DFT results

crystal; system; theory; remark; ω_soft (E ∥ a) [1/cm]; soft-mode frequency ωs in the b direction [1/cm]; soft phonon frequency for polarization along c [1/cm]; soft-mode fraction of the ionic dielectric tensor component ε_ion,aa; proportion of the ionic dielectric response along b arising from the soft phonon; soft-mode fraction of the ionic dielectric tensor component ε_ion,cc
rutile TiO₂ supercell (8 formula units) containing 2 interstitial Li plus 2 La substituting for Ti; lowest arrangement found, stress-free, space group P1, the ideal rutile cell's axes a ≤ b; r2SCAN+rVV10; "this method missed its lab check; the rutile cell is partly reconstructed; another form of the cell is lower in this method; undoped rutile TiO2 comes out much too soft"; 89; 96; 299; 0.09; 0.10; 0.10
8-formula-unit SrZrO₃ perovskite supercell with 1 Mg substituted for Sr; stress-free, space group Pm, pseudocubic axes a ≤ b ≤ c; r2SCAN+rVV10; "this method missed its lab check; the cell is polar, so this may be a frozen ferroelectric's response"; 220; 186; 227; 0.24; 0.11; 0.09
anatase-phase TiO₂ with 1 Ti replaced by Bi and 1 O replaced by F in a cell of 16 formula units; lowest arrangement found, stress-free, space group Pm, the ideal anatase cell's axes a ≤ b; DFT (PBEsol); "the same calculation in r2SCAN+rVV10 missed its lab check; functionals give different space groups; the cell is polar, so this may be a frozen ferroelectric's response"; 228; 234; 249; 0.28; 0.33; 0.11
(Ti, Li)-codoped rock-salt MgO (2 Ti and 4 Li replacing Mg, 16 formula units); lowest arrangement found, stress-free, space group C2/m, pseudocubic axes a ≤ b ≤ c; r2SCAN+rVV10; this method missed its lab check; 259; 259; 203; 0.12; 0.12; 0.16
anatase TiO₂ co-doped with 1 Bi substituting for Ti and 1 interstitial H per 16 formula units; lowest arrangement found, stress-free, space group Pm, the ideal anatase cell's axes a ≤ b; DFT-LDA; the same calculation in r2SCAN+rVV10 missed its lab check; 255; 242; 359; 0.31; 0.19; 0.18
(111) superlattice composed of the perovskites BaTiO₃ and CaTiO₃; 1 and 1 cation planes in turn, stress-free, space group R3, pseudocubic axes a ≤ b ≤ c; r2SCAN+rVV10; "this method missed its lab check; the cell is polar, so this may be a frozen ferroelectric's response"; 108; 108; 108; 0.13; 0.13; 0.13
TiO₂ (anatase, 16 f.u.) with Ti partially replaced by 1 In and 1 Sb; lowest arrangement found, stress-free, space group P1, the ideal anatase cell's axes a ≤ b; DFT (PBEsol); "the same calculation in r2SCAN+rVV10 missed its lab check; functionals disagree on whether it's polar; the cell is polar, so this may be a frozen ferroelectric's response"; 109; 231; 302; 0.10; 0.35; 0.26
rutile-type TiO₂ with 2 La and 1 W substituted on the Ti sublattice per 16-formula-unit cell; lowest arrangement found, stress-free, space group P1, the ideal rutile cell's axes a ≤ b; DFT (PBEsol); "the same calculation in r2SCAN+rVV10 missed its lab check; the rutile cell is partly reconstructed; the rutile cell can't hold a distortion that may lower it; the cell is polar, so this may be a frozen ferroelectric's response; undoped rutile TiO2 comes out much too soft"; 48; 214; 115; 0.09; 0.13; 0.15
anatase TiO₂ co-doped with 1 Er substituting for Ti and 1 interstitial H per 16 formula units; lowest arrangement found, stress-free, space group Pm, the ideal anatase cell's axes a ≤ b; r2SCAN+rVV10; this method missed its lab check; 245; 235; 323; 0.52; 0.11; 0.18
perovskite BaTiO3 with 1 In for Ti and 1 F for O in 8 formula units; lowest arrangement found, stress-free, space group P1, pseudocubic axes a ≤ b ≤ c; r2SCAN+rVV10; "this method missed its lab check; the cell is polar, so this may be a frozen ferroelectric's response"; 218; 167; 163; 0.51; 0.16; 0.15
rocksalt MgO with 4 B_Mg and 2 V_Mg per 16 f.u.; lowest arrangement found, stress-free, space group Cm, pseudocubic axes a ≤ b ≤ c; DFT (PBEsol); "the same calculation in r2SCAN+rVV10 missed its lab check; the rock-salt cell is partly reconstructed"; 308; 308; 267; 0.11; 0.11; 0.11
perovskite polymorph of PbTiO₃; (110) film at +2% biaxial strain, space group P1, pseudocubic axes a ≤ b; r2SCAN+rVV10; "this method missed its lab check; the cell is polar, so this may be a frozen ferroelectric's response; r2SCAN+rVV10 missed a lab check of how strain shifts anatase's soft mode"; 85; 63; 63; 0.59; 0.59; 0.85
Sc-substituted rutile TiO₂ (24-f.u. supercell, 2 Sc_Ti, 1 oxygen vacancy); lowest arrangement found, stress-free, space group P1, the ideal rutile cell's axes a ≤ b; DFT (PBEsol); "the same calculation in r2SCAN+rVV10 missed its lab check; the cell is polar, so this may be a frozen ferroelectric's response; undoped rutile TiO2 comes out much too soft"; 28; 28; 28; 0.28; 0.27; 0.55
perovskite KTaO3 with 1 Nb for Ta in 8 formula units; stress-free, space group R3m, pseudocubic axes a ≤ b ≤ c; DFT (PBEsol); "the same calculation in r2SCAN+rVV10 missed its lab check; functionals disagree on whether it's polar; the soft mode is very sensitive to the pseudopotentials; the cell is polar, so this may be a frozen ferroelectric's response"; 78; 78; 78; 0.68; 0.68; 0.68
perovskite BaZrO3 with 1 Sc for Zr and 1 F for O in 8 formula units; lowest arrangement found, stress-free, space group Pm, pseudocubic axes a ≤ b ≤ c; DFT-LDA; "the same calculation in r2SCAN+rVV10 missed its lab check; the cell is polar, so this may be a frozen ferroelectric's response"; 113; 108; 124; 0.33; 0.51; 0.19
TiO₂ (anatase, 16 f.u.) with Ti partially replaced by 1 In and 1 V; lowest arrangement found, stress-free, space group P1, the ideal anatase cell's axes a ≤ b; DFT-LDA; "the same calculation in r2SCAN+rVV10 missed its lab check; the cell is polar, so this may be a frozen ferroelectric's response"; 86; 253; 332; 0.18; 0.27; 0.16